First-principles data

When a Ca–Ca defect pair (Ca_Ga–Ca_Ga) in hexagonal gallium nitride (charge -1, spin 1/2, about Cs symmetry, nucleus: Ca with 5 N at 2.20 to 2.93 Å, part of the defect, 2.29 Å from the atom with the most spin) is calculated with hybrid DFT (HSE06), the ⁴³Ca quadrupolar coupling constant C_Q is -4.21 MHz, the η is 0.02, the ∫(ρ↑ − ρ↓) dV over the atom's Voronoi cell is 0.012 electrons, the p contribution to the site's PAW-sphere spin magnetisation is 0.003 electrons and the integrated d spin density inside the atomic PAW sphere is 0.007 electrons.

When a Ca–O defect pair (Ca_Al–O_N) in w-aluminum nitride (charge +1, spin 1/2, about C1 symmetry, nucleus: Ca with 4 N at 2.16 to 2.86 Å and 1 O at 2.20 Å, part of the defect, 2.22 Å from the atom with the most spin) is calculated with r²SCAN on HSE06 geometries, the ⁴³Ca quadrupolar coupling constant C_Q is -3.06 MHz and the ∫(ρ↑ − ρ↓) dV over the atom's Voronoi cell is 0.048 electrons.

When a Ca–Zr defect pair (Ca_Hf–Zr_Hf) in monoclinic hafnium oxide (charge -1, spin 1/2, about C1 symmetry, nucleus: Ca with 7 O at 2.20 to 2.39 Å, part of the defect, 2.36 Å from the atom with the most spin) is calculated with r²SCAN on HSE06 geometries (remark: this charge is never the stable one), the ⁴³Ca quadrupolar coupling constant C_Q is -3.83 MHz and the ∫(ρ↑ − ρ↓) dV over the atom's Voronoi cell is 0.014 electrons.

When a C–Ca defect pair (C_O–Ca_Al) in α-alumina [R-3c] (charge -1, spin 1, about C1 symmetry, nucleus: Ca with 5 O at 2.07 to 2.34 Å and 1 C at 2.34 Å, part of the defect, 2.34 Å from the atom with the most spin) is calculated with DD-PBE0 on HSE06 geometries, the ⁴³Ca quadrupolar coupling constant C_Q is -4.86 MHz and the ∫(ρ↑ − ρ↓) dV over the atom's Voronoi cell is 0.059 electrons.